Simulation summary

crystal & space group & functional & result \\
\hline
tetragonal Ba₂In₄GaSn₃ & P4̄m2, No. 115 & DFT-r2SCAN & orbital-resolved DOS at EF for Ba 5d (eV⁻¹ per Ba atom) 0.23; orbital-resolved DOS at EF for In 5s (eV⁻¹ per In atom) 0.080; orbital-resolved DOS at EF for In 5p (eV⁻¹ per In atom) 0.18; orbital-resolved DOS at EF for Ga 4s (eV⁻¹ per Ga atom) 0.090; orbital-resolved DOS at EF for Ga 4p (eV⁻¹ per Ga atom) 0.31; orbital-resolved DOS at EF for Sn 5s (eV⁻¹ per Sn atom) 0.051 \\
tetragonal Rh₅Ir₄Zn & P4/mmm, No. 123 & DFT-r2SCAN & orbital-resolved DOS at EF for Rh 4d (eV⁻¹ per Rh atom) 1.05; orbital-resolved DOS at EF for Ir 5d (eV⁻¹ per Ir atom) 1.14; orbital-resolved DOS at EF for Zn 3d (eV⁻¹ per Zn atom) 0.024 \\
tetragonal Sc₄WRu₅ & P4/mmm, No. 123 & DFT-r2SCAN & orbital-resolved DOS at EF for Sc 3d (eV⁻¹ per Sc atom) 0.28; orbital-resolved DOS at EF for W 5d (eV⁻¹ per W atom) 0.76; orbital-resolved DOS at EF for Ru 4d (eV⁻¹ per Ru atom) 0.40 \\
cubic MgAl₅S₈ & F4̄3m, No. 216 & DFT-r2SCAN & orbital-resolved DOS at EF for Al 3p (eV⁻¹ per Al atom) 0.11; orbital-resolved DOS at EF for S 3p (eV⁻¹ per S atom) 0.047 \\
BaAg2Zn4 & I4/mmm & DFT-r2SCAN & orbital-resolved DOS at EF for Ba 5d (eV⁻¹ per Ba atom) 0.60; orbital-resolved DOS at EF for Ag 4d (eV⁻¹ per Ag atom) 0.033; orbital-resolved DOS at EF for Zn 3d (eV⁻¹ per Zn atom) 0.004 \\
LaPdGa & P-62m & DFT-r2SCAN & orbital-resolved DOS at EF for La 5d (eV⁻¹ per La atom) 0.79; orbital-resolved DOS at EF for La 4f (eV⁻¹ per La atom) 0.13; orbital-resolved DOS at EF for Pd 4d (eV⁻¹ per Pd atom) 0.23; orbital-resolved DOS at EF for Ga 4s (eV⁻¹ per Ga atom) 0.044; orbital-resolved DOS at EF for Ga 4p (eV⁻¹ per Ga atom) 0.79 \\
MgZr2Zn2 & Cmmm & DFT-r2SCAN & orbital-resolved DOS at EF for Zr 4d (eV⁻¹ per Zr atom) 1.36; orbital-resolved DOS at EF for Zn 3d (eV⁻¹ per Zn atom) 0.027 \\
orthorhombic Ca₆Cu₂Ga & Immm, No. 71 & DFT-r2SCAN & orbital-resolved DOS at EF for Ca 3d (eV⁻¹ per Ca atom) 0.54; orbital-resolved DOS at EF for Cu 3d (eV⁻¹ per Cu atom) 0.054; orbital-resolved DOS at EF for Ga 4s (eV⁻¹ per Ga atom) 0.015; orbital-resolved DOS at EF for Ga 4p (eV⁻¹ per Ga atom) 0.90 \\
La2Mg6Ag & C2/m & DFT-r2SCAN & orbital-resolved DOS at EF for La 5d (eV⁻¹ per La atom) 1.18; orbital-resolved DOS at EF for La 4f (eV⁻¹ per La atom) 0.078; orbital-resolved DOS at EF for Ag 4d (eV⁻¹ per Ag atom) 0.038 \\
orthorhombic YCo₂GaC & Cmcm, No. 63 & DFT-r2SCAN & orbital-resolved DOS at EF for Y 4d (eV⁻¹ per Y atom) 0.39; orbital-resolved DOS at EF for Co 3d (eV⁻¹ per Co atom) 0.82; orbital-resolved DOS at EF for Ga 4s (eV⁻¹ per Ga atom) 0.029; orbital-resolved DOS at EF for Ga 4p (eV⁻¹ per Ga atom) 0.24; orbital-resolved DOS at EF for C 2p (eV⁻¹ per C atom) 0.24 \\
tetragonal Nb₂WZn & P4/mmm, No. 123 & DFT-r2SCAN & orbital-resolved DOS at EF for Nb 4d (eV⁻¹ per Nb atom) 0.37; orbital-resolved DOS at EF for W 5d (eV⁻¹ per W atom) 0.22; orbital-resolved DOS at EF for Zn 3d (eV⁻¹ per Zn atom) 0.009 \\
tetragonal LaPt₂SbAs & P4/nmm, No. 129 & DFT-r2SCAN & orbital-resolved DOS at EF for La 5d (eV⁻¹ per La atom) 0.31; orbital-resolved DOS at EF for La 4f (eV⁻¹ per La atom) 0.083; orbital-resolved DOS at EF for Pt 5d (eV⁻¹ per Pt atom) 0.21; orbital-resolved DOS at EF for Sb 5s (eV⁻¹ per Sb atom) 0.027; orbital-resolved DOS at EF for Sb 5p (eV⁻¹ per Sb atom) 0.26; orbital-resolved DOS at EF for As 4s (eV⁻¹ per As atom) 0.022 \\
tetragonal La₈Sn₅Sb & I4̄, No. 82 & DFT-r2SCAN & orbital-resolved DOS at EF for La 5d (eV⁻¹ per La atom) 1.29; orbital-resolved DOS at EF for La 4f (eV⁻¹ per La atom) 0.080; orbital-resolved DOS at EF for Sn 5s (eV⁻¹ per Sn atom) 0.010; orbital-resolved DOS at EF for Sn 5p (eV⁻¹ per Sn atom) 0.11; orbital-resolved DOS at EF for Sb 5s (eV⁻¹ per Sb atom) 0.010; orbital-resolved DOS at EF for Sb 5p (eV⁻¹ per Sb atom) 0.065 \\
Co2MnSe6 & C2/m & r²SCAN+rVV10 & orbital-resolved DOS at EF for Co 3d (eV⁻¹ per Co atom) 0.56; orbital-resolved DOS at EF for Mn 3d (eV⁻¹ per Mn atom) 0.13; orbital-resolved DOS at EF for Se 4p (eV⁻¹ per Se atom) 0.34 \\
orthorhombic Y₂Ni₂Sn₃ & Cmcm, No. 63 & DFT-r2SCAN & orbital-resolved DOS at EF for Y 4d (eV⁻¹ per Y atom) 0.54; orbital-resolved DOS at EF for Ni 3d (eV⁻¹ per Ni atom) 0.60; orbital-resolved DOS at EF for Sn 5s (eV⁻¹ per Sn atom) 0.021; orbital-resolved DOS at EF for Sn 5p (eV⁻¹ per Sn atom) 0.27 \\
monoclinic CaLa₇Sc₈O₂₄ & Pm, No. 6 & DFT-r2SCAN & orbital-resolved DOS at EF for Ca 3d (eV⁻¹ per Ca atom) 0.034; orbital-resolved DOS at EF for La 5d (eV⁻¹ per La atom) 0.038; orbital-resolved DOS at EF for La 4f (eV⁻¹ per La atom) 0.026; orbital-resolved DOS at EF for Sc 3d (eV⁻¹ per Sc atom) 0.026; orbital-resolved DOS at EF for O 2p (eV⁻¹ per O atom) 0.67 \\